HSE06 + SOC gives conduction electrons in La₃AgGeS₇ (space group #173) a thermopower at 900 K for a doping level of 1e+18 cm⁻³ of -651 μV/K, a thermopower at 900 K for a doping level of 1e+19 cm⁻³ of -453 μV/K, a thermopower at 900 K for a doping level of 1e+20 cm⁻³ of -255 μV/K and a thermopower at 900 K for a doping level of 1e+21 cm⁻³ of -77 μV/K.
r2SCAN + SOC gives electrons in Rb2Au3Tl (space group Pmma) (remark: The undoped crystal's own electrons and holes change the coefficient by 10 μV/K or more up to 10²⁰ per cm³ at 300 K, up to 10²⁰ at 600 K and up to 10²¹ at 900 K, and the second set's often at heavier doping and lower temperature too. Those values hang on the overlap, and on giving electrons and holes the same relaxation time. r2SCAN can close a real gap. HSE06 gives these bands no gap) a thermopower at 900 K for a doping level of 1e+18 cm⁻³ of -14 μV/K, a thermopower at 900 K for a doping level of 1e+19 cm⁻³ of -15 μV/K, a thermopower at 900 K for a doping level of 1e+20 cm⁻³ of -21 μV/K and a thermopower at 900 K for a doping level of 1e+21 cm⁻³ of -50 μV/K.
HSE06 + SOC predicts that electrons in γ-InSe (space group R3m) has a thermopower at 900 K for a doping level of 1e+18 cm⁻³ of -379 μV/K, a thermopower at 900 K for a doping level of 1e+19 cm⁻³ of -194 μV/K and a thermopower at 900 K for a doping level of 1e+20 cm⁻³ of -90 μV/K.
HSE06 + SOC predicts that conduction electrons in LuBiO₄ (space group #13) has a thermopower at 900 K for a doping level of 1e+18 cm⁻³ of -510 μV/K, a thermopower at 900 K for a doping level of 1e+19 cm⁻³ of -314 μV/K and a thermopower at 900 K for a doping level of 1e+20 cm⁻³ of -139 μV/K.
r2SCAN + SOC gives holes in Ca3SeS2 (space group P-3m1) a thermopower at 900 K for a doping level of 1e+18 cm⁻³ of 658 μV/K, a thermopower at 900 K for a doping level of 1e+19 cm⁻³ of 461 μV/K, a thermopower at 900 K for a doping level of 1e+20 cm⁻³ of 272 μV/K and a thermopower at 900 K for a doping level of 1e+21 cm⁻³ of 119 μV/K.
HSE06 + SOC gives electrons in RbPbPS4 (space group P212121) a thermopower at 900 K for a doping level of 1e+18 cm⁻³ of -679 μV/K, a thermopower at 900 K for a doping level of 1e+19 cm⁻³ of -481 μV/K, a thermopower at 900 K for a doping level of 1e+20 cm⁻³ of -285 μV/K and a thermopower at 900 K for a doping level of 1e+21 cm⁻³ of -113 μV/K.
r2SCAN + SOC predicts that conduction electrons in MgGaAlTe₃Se (space group #1) has a thermopower at 900 K for a doping level of 1e+18 cm⁻³ of -571 μV/K, a thermopower at 900 K for a doping level of 1e+19 cm⁻³ of -375 μV/K, a thermopower at 900 K for a doping level of 1e+20 cm⁻³ of -202 μV/K and a thermopower at 900 K for a doping level of 1e+21 cm⁻³ of -90 μV/K.
r2SCAN + SOC predicts that conduction electrons in CsLiSO₄ (space group #62) has a thermopower at 900 K for a doping level of 1e+18 cm⁻³ of -554 μV/K, a thermopower at 900 K for a doping level of 1e+19 cm⁻³ of -357 μV/K and a thermopower at 900 K for a doping level of 1e+20 cm⁻³ of -172 μV/K.
r2SCAN + SOC predicts that conduction electrons in Y₄Te₃Se₄ (space group #12) has a thermopower at 900 K for a doping level of 1e+18 cm⁻³ of -728 μV/K, a thermopower at 900 K for a doping level of 1e+19 cm⁻³ of -531 μV/K, a thermopower at 900 K for a doping level of 1e+20 cm⁻³ of -333 μV/K and a thermopower at 900 K for a doping level of 1e+21 cm⁻³ of -131 μV/K.
HSE06 + SOC predicts that conduction electrons in Rb₂CaH₄ (space group #139) has a thermopower at 900 K for a doping level of 1e+18 cm⁻³ of -709 μV/K, a thermopower at 900 K for a doping level of 1e+19 cm⁻³ of -510 μV/K, a thermopower at 900 K for a doping level of 1e+20 cm⁻³ of -313 μV/K and a thermopower at 900 K for a doping level of 1e+21 cm⁻³ of -128 μV/K.
r2SCAN + SOC gives conduction electrons in C₁₈H₂₆K₂N₂O₄S₄ (space group #2) a thermopower at 900 K for a doping level of 1e+18 cm⁻³ of -760 μV/K, a thermopower at 900 K for a doping level of 1e+19 cm⁻³ of -562 μV/K, a thermopower at 900 K for a doping level of 1e+20 cm⁻³ of -363 μV/K and a thermopower at 900 K for a doping level of 1e+21 cm⁻³ of -163 μV/K.
r2SCAN + SOC gives holes in KMgH9C2O10 (space group P-1) (remark: The holes are so heavy that they may hop rather than move in bands, which the calculation assumes) a thermopower at 900 K for a doping level of 1e+18 cm⁻³ of 809 μV/K, a thermopower at 900 K for a doping level of 1e+19 cm⁻³ of 610 μV/K, a thermopower at 900 K for a doping level of 1e+20 cm⁻³ of 412 μV/K and a thermopower at 900 K for a doping level of 1e+21 cm⁻³ of 207 μV/K.
r2SCAN + SOC gives holes in the valence band of Ba₄O₃ (space group #215) (remark: The undoped crystal's own electrons and holes change the coefficient by 10 μV/K or more up to 10¹⁸ per cm³ at 300 K, up to 10¹⁹ at 600 K and up to 10²⁰ at 900 K, and the second set's often at heavier doping and lower temperature too. Those values, of which some even have their sign reversed, hang on the gap, and on giving electrons and holes the same relaxation time. r2SCAN usually makes a gap too narrow. HSE06 gives these bands a gap of 0.46 eV) a thermopower at 900 K for a doping level of 1e+18 cm⁻³ of -22 μV/K, a thermopower at 900 K for a doping level of 1e+19 cm⁻³ of 10 μV/K, a thermopower at 900 K for a doping level of 1e+20 cm⁻³ of 199 μV/K and a thermopower at 900 K for a doping level of 1e+21 cm⁻³ of 126 μV/K.
HSE06 + SOC predicts that conduction electrons in Ba₂YInSe₅ (space group #36) has a thermopower at 900 K for a doping level of 1e+18 cm⁻³ of -492 μV/K, a thermopower at 900 K for a doping level of 1e+19 cm⁻³ of -298 μV/K and a thermopower at 900 K for a doping level of 1e+20 cm⁻³ of -137 μV/K.
r2SCAN + SOC gives conduction electrons in CdSiN₂ (space group #122) a thermopower at 900 K for a doping level of 1e+18 cm⁻³ of -494 μV/K, a thermopower at 900 K for a doping level of 1e+19 cm⁻³ of -298 μV/K and a thermopower at 900 K for a doping level of 1e+20 cm⁻³ of -127 μV/K.
r2SCAN + SOC predicts that holes in the valence band of Cu₂ZrS₃ (space group #12) (remark: The undoped crystal's own electrons and holes change the coefficient by 10 μV/K or more up to 10¹⁸ per cm³ at 600 K and up to 10¹⁹ at 900 K, and the second set's often at heavier doping and lower temperature too. Those values, of which some even have their sign reversed, hang on the gap, and on giving electrons and holes the same relaxation time. r2SCAN usually makes a gap too narrow. HSE06 gives these bands a gap of 1.39 eV) has a thermopower at 900 K for a doping level of 1e+18 cm⁻³ of -143 μV/K, a thermopower at 900 K for a doping level of 1e+19 cm⁻³ of 256 μV/K, a thermopower at 900 K for a doping level of 1e+20 cm⁻³ of 382 μV/K and a thermopower at 900 K for a doping level of 1e+21 cm⁻³ of 198 μV/K.
r2SCAN + SOC predicts that holes in the valence band of LiLa₂HO₃ (space group #71) has a thermopower at 900 K for a doping level of 1e+18 cm⁻³ of 674 μV/K, a thermopower at 900 K for a doping level of 1e+19 cm⁻³ of 476 μV/K, a thermopower at 900 K for a doping level of 1e+20 cm⁻³ of 278 μV/K and a thermopower at 900 K for a doping level of 1e+21 cm⁻³ of 90 μV/K.
r2SCAN + SOC gives conduction electrons in Ag₂P₂O₅F₂ (space group #15) a thermopower at 900 K for a doping level of 1e+18 cm⁻³ of -547 μV/K, a thermopower at 900 K for a doping level of 1e+19 cm⁻³ of -350 μV/K and a thermopower at 900 K for a doping level of 1e+20 cm⁻³ of -166 μV/K.
r2SCAN + SOC gives conduction electrons in Ba₃Si₄ (space group #136) (remark: The undoped crystal's own electrons and holes change the coefficient by 10 μV/K or more up to 10¹⁹ per cm³ at 300 K, up to 10²⁰ at 600 K and up to 10²⁰ at 900 K, and the second set's often at heavier doping and lower temperature too. Those values hang on the gap, and on giving electrons and holes the same relaxation time. r2SCAN usually makes a gap too narrow. HSE06 gives these bands a gap of 0.33 eV) a thermopower at 900 K for a doping level of 1e+18 cm⁻³ of -129 μV/K, a thermopower at 900 K for a doping level of 1e+19 cm⁻³ of -132 μV/K, a thermopower at 900 K for a doping level of 1e+20 cm⁻³ of -155 μV/K and a thermopower at 900 K for a doping level of 1e+21 cm⁻³ of -100 μV/K.
r2SCAN + SOC gives conduction electrons in ZnIn₂Se₂S₂ (space group #1) a thermopower at 900 K for a doping level of 1e+18 cm⁻³ of -427 μV/K, a thermopower at 900 K for a doping level of 1e+19 cm⁻³ of -236 μV/K and a thermopower at 900 K for a doping level of 1e+20 cm⁻³ of -89 μV/K.
HSE06 + SOC predicts that holes in the valence band of Sb₂S₃ (space group #166) has a thermopower at 900 K for a doping level of 1e+18 cm⁻³ of 227 μV/K, a thermopower at 900 K for a doping level of 1e+19 cm⁻³ of 504 μV/K, a thermopower at 900 K for a doping level of 1e+20 cm⁻³ of 326 μV/K and a thermopower at 900 K for a doping level of 1e+21 cm⁻³ of 153 μV/K.
HSE06 + SOC predicts that conduction electrons in SrTi(PO₄)₂ (space group #15) has a thermopower at 900 K for a doping level of 1e+18 cm⁻³ of -807 μV/K, a thermopower at 900 K for a doping level of 1e+19 cm⁻³ of -608 μV/K, a thermopower at 900 K for a doping level of 1e+20 cm⁻³ of -410 μV/K and a thermopower at 900 K for a doping level of 1e+21 cm⁻³ of -208 μV/K.
r2SCAN + SOC predicts that conduction electrons in Li₂W₂O₇ (space group #2) (remark: The electrons are so heavy that they may hop rather than move in bands, which the calculation assumes) has a thermopower at 900 K for a doping level of 1e+18 cm⁻³ of -786 μV/K, a thermopower at 900 K for a doping level of 1e+19 cm⁻³ of -588 μV/K, a thermopower at 900 K for a doping level of 1e+20 cm⁻³ of -389 μV/K and a thermopower at 900 K for a doping level of 1e+21 cm⁻³ of -188 μV/K.
r2SCAN + SOC predicts that conduction electrons in LaCuOS (space group #129) has a thermopower at 900 K for a doping level of 1e+18 cm⁻³ of -608 μV/K, a thermopower at 900 K for a doping level of 1e+19 cm⁻³ of -410 μV/K, a thermopower at 900 K for a doping level of 1e+20 cm⁻³ of -217 μV/K and a thermopower at 900 K for a doping level of 1e+21 cm⁻³ of -88 μV/K.
HSE06 gives holes in the valence band of zircon-type TmPO₄ a thermopower at 900 K for a doping level of 1e+18 cm⁻³ of 863 μV/K, a thermopower at 900 K for a doping level of 1e+19 cm⁻³ of 665 μV/K, a thermopower at 900 K for a doping level of 1e+20 cm⁻³ of 467 μV/K and a thermopower at 900 K for a doping level of 1e+21 cm⁻³ of 275 μV/K.
r2SCAN + SOC gives holes in the valence band of Tb₂O₂S (space group #164) a thermopower at 900 K for a doping level of 1e+18 cm⁻³ of 729 μV/K, a thermopower at 900 K for a doping level of 1e+19 cm⁻³ of 531 μV/K, a thermopower at 900 K for a doping level of 1e+20 cm⁻³ of 334 μV/K and a thermopower at 900 K for a doping level of 1e+21 cm⁻³ of 150 μV/K.
HSE06 + SOC gives electrons in SrPo (space group Fm-3m) a thermopower at 900 K for a doping level of 1e+18 cm⁻³ of -618 μV/K, a thermopower at 900 K for a doping level of 1e+19 cm⁻³ of -420 μV/K, a thermopower at 900 K for a doping level of 1e+20 cm⁻³ of -229 μV/K and a thermopower at 900 K for a doping level of 1e+21 cm⁻³ of -80 μV/K.
r2SCAN + SOC gives holes in the valence band of Na₃B₃O₄(OH)₄ (space group #9) (remark: The holes are so heavy that they may hop rather than move in bands, which the calculation assumes) a thermopower at 900 K for a doping level of 1e+18 cm⁻³ of 849 μV/K, a thermopower at 900 K for a doping level of 1e+19 cm⁻³ of 650 μV/K, a thermopower at 900 K for a doping level of 1e+20 cm⁻³ of 452 μV/K and a thermopower at 900 K for a doping level of 1e+21 cm⁻³ of 252 μV/K.
r2SCAN + SOC gives holes in GeTe (space group Pnma) (remark: The undoped crystal's own electrons and holes change the coefficient by 10 μV/K or more up to 10¹⁹ per cm³ at 600 K and up to 10²⁰ at 900 K, and the second set's often at heavier doping and lower temperature too. Those values, of which some even have their sign reversed, hang on the gap, and on giving electrons and holes the same relaxation time. r2SCAN usually makes a gap too narrow. HSE06 gives these bands a gap of 0.48 eV) a thermopower at 900 K for a doping level of 1e+18 cm⁻³ of -43 μV/K, a thermopower at 900 K for a doping level of 1e+19 cm⁻³ of 53 μV/K, a thermopower at 900 K for a doping level of 1e+20 cm⁻³ of 195 μV/K and a thermopower at 900 K for a doping level of 1e+21 cm⁻³ of 83 μV/K.
HSE06 + SOC gives conduction electrons in Rb₄CaBr₆ (space group #167) a thermopower at 900 K for a doping level of 1e+18 cm⁻³ of -508 μV/K, a thermopower at 900 K for a doping level of 1e+19 cm⁻³ of -312 μV/K and a thermopower at 900 K for a doping level of 1e+20 cm⁻³ of -136 μV/K.
r2SCAN + SOC gives conduction electrons in RhAsP (space group #14) (remark: The undoped crystal's own electrons and holes change the coefficient by 10 μV/K or more up to 10¹⁹ per cm³ at 600 K and up to 10²⁰ at 900 K, and the second set's often at heavier doping and lower temperature too. Those values, of which some even have their sign reversed, hang on the gap, and on giving electrons and holes the same relaxation time. r2SCAN usually makes a gap too narrow. HSE06 gives these bands a gap of 0.87 eV) a thermopower at 900 K for a doping level of 1e+18 cm⁻³ of 212 μV/K, a thermopower at 900 K for a doping level of 1e+19 cm⁻³ of 7 μV/K, a thermopower at 900 K for a doping level of 1e+20 cm⁻³ of -402 μV/K and a thermopower at 900 K for a doping level of 1e+21 cm⁻³ of -231 μV/K.
r2SCAN + SOC gives holes in the valence band of Ba₂CdUO₆ (space group #225) a thermopower at 900 K for a doping level of 1e+18 cm⁻³ of 783 μV/K, a thermopower at 900 K for a doping level of 1e+19 cm⁻³ of 585 μV/K, a thermopower at 900 K for a doping level of 1e+20 cm⁻³ of 387 μV/K and a thermopower at 900 K for a doping level of 1e+21 cm⁻³ of 193 μV/K.